{"formula": "BaTiSi₃O₉", "sg": "P-6c2, #188", "xc": "DFT (r2SCAN)", "bulk-to-shear modulus ratio": 1.95, "longitudinal sound velocity vL [km/s]": 7.44, "transverse sound velocity [km/s]": 4.10, "vm [km/s]": 4.57, "Debye temperature [K]": 573, "minimal lattice thermal conductivity (k_min) [W m⁻¹ K⁻¹]": 1.5}
{"formula": "Y₃SbAs₂", "sg": "Immm, #71", "xc": "r²SCAN+rVV10", "remark": "metallic, and in good metals electrons carry most of the heat", "bulk-to-shear modulus ratio": 1.50, "longitudinal sound velocity vL [km/s]": 5.03, "transverse sound velocity [km/s]": 2.99, "vm [km/s]": 3.31, "Debye temperature [K]": 332, "minimal lattice thermal conductivity (k_min) [W m⁻¹ K⁻¹]": 0.70}
{"formula": "Rh₂Al₈Ge", "sg": "C2/m, #12", "xc": "DFT (r2SCAN)", "remark": "metallic, and in good metals electrons carry most of the heat", "bulk-to-shear modulus ratio": 1.94, "longitudinal sound velocity vL [km/s]": 6.54, "transverse sound velocity [km/s]": 3.62, "vm [km/s]": 4.03, "Debye temperature [K]": 481, "minimal lattice thermal conductivity (k_min) [W m⁻¹ K⁻¹]": 1.2}
{"formula": "Ba₃LaTa₂O₉", "sg": "P-3m1, #164", "xc": "DFT (r2SCAN)", "remark": "metallic, and in good metals electrons carry most of the heat", "bulk-to-shear modulus ratio": 2.23, "longitudinal sound velocity vL [km/s]": 5.37, "transverse sound velocity [km/s]": 2.85, "vm [km/s]": 3.18, "Debye temperature [K]": 380, "minimal lattice thermal conductivity (k_min) [W m⁻¹ K⁻¹]": 0.99}